[r²SCAN+rVV10] tungsten tetrachloride [C2/m], Te_Cl (site 1 of 3), 1/24 substitution: substitution energy E_sub = 1.31 eV